Simulation summary

When Ga4BNP4 (Cm, No. 8) is calculated with DFT-HSE06, the mean distance from Ga to its nearest neighbour is 2.178 Å.